Computed values

CdH10C8O12 (space group No. 2)
functional: r2SCAN+rVV10 shifted to the HSE06 gap
onset of direct absorption at 1 per μm: 4.25 eV
calculated onset above band gap: 0.15 eV
onset of direct absorption at 10 per μm: 4.39 eV
direct absorption at 589 nm: 0.00 per μm
efficiency of an ideal solar cell 0.5 μm thick by direct absorption: 0.0 %

C12H26Cl2N2O2 (space group No. 2)
functional: r2SCAN+rVV10
shear modulus: 7.3 GPa
Young's modulus: 18.9 GPa
Poisson ratio: 0.30
density: 1.41 g/cm³
hydrostatic bulk modulus: 13.9 GPa
universal anisotropy index: 1.8